Computed values

[r²SCAN with HSE06 band edges] ZrSiO₄ (I4₁/amd), Taᵢ (remark: a lower state may be missing; spin-orbit coupling matters here, and is left out; less sure for a partly filled d or f shell; the carriers may be the host's own; a charge may not be stable; the host's gap may be too narrow): E(3-/2-) - E_VBM = 5.96 eV, E_CBM - E(3-/2-) = 0.49 eV